Simulation summary

With DFT (LDA), we obtain for Al3As2Sb [I-4m2] (remark: doubtful) an electron effective mass of 0.39 m_e. Calculations on FeNaKF5 [C2/m, no. 12] with DFT-r2SCAN yield a largest spin moment on one atom of 4.260 μB. Calculations on Ti4CN3 [Cmmm, no. 65] (uniaxial [001] strain of +1.6%) with MACE-MPA-0 (machine-learned potential) yield a volume of 9.7 Å³/atom. Calculations on GaScMgO4 [R3m, no. 160] (biaxially strained by +3% in the (0001) plane) with DFT-HSE06 yield a calculated smallest direct gap of 4.854 eV. With DFT-PBE, we obtain for LuLaO2S [P3m1, no. 156] (biaxially strained by -0.75% in the (0001) plane) a lowest optical phonon at the zone centre (negative if imaginary) of 42.83 cm⁻¹. Calculations on a sheet of GeC (+1.6% uniaxial strain along a shortest lattice vector) with HSEsol yield a calculated smallest direct gap of 2.805 eV. Calculations on SiGe [Cm] with GFN1-xTB (tight binding) yield a calculated band gap of 0.29 eV. In the lab, Si0.5Ge0.5 (alloy, amorphous) shows an optical gap of 1.45 eV (film, hydrogenated a-Si,Ge:H, about 50 at.% Ge, glow discharge, Tauc plot). Calculations on Zn2AgLi [Fm-3m, no. 225] with MACE-MPA-0 (machine-learned potential) yield a formation energy of -0.18 eV/atom.